α-cristobalite SiO2(101) with a single-silanol surface concentration of 4.9 × 10¹⁴ cm⁻², reaction O-P(NMe2)2* + H2O → O-P(NMe2)(OH)* + HNMe2 (co-reactant's ligand exchange; following O-H* + P(NMe2)3 → O-P(NMe2)2* + HNMe2; the grafted P is bonded to one O of the surface), 1.63 nm² surface cell by transition-state theory on rev-vdW-DF2//r2SCAN+rVV10 (remark: r2SCAN+rVV10 missed its lab check on barriers; a higher saddle may lie on the way; a lower path may exist) -> log_10 r for barrier crossing from the gas phase (r in s⁻¹ per unoccupied site, p = 1 Torr, T = 100 °C) -7.6, log_10 r for barrier crossing from the gas phase (r in s⁻¹ per unoccupied site, p = 1 Torr, T = 200 °C) -5.4, log_10 r for barrier crossing from the gas phase (r in s⁻¹ per unoccupied site, p = 1 Torr, T = 300 °C) -3.9, log_10 r for barrier crossing from the gas phase (r in s⁻¹ per unoccupied site, p = 1 Torr, T = 400 °C) -2.8, base-10 log of the elementary-step rate constant, in s⁻¹, from the adsorbed initial state at 100 °C -6.2, base-10 log of the elementary-step rate constant, in s⁻¹, from the adsorbed initial state at 200 °C -2.0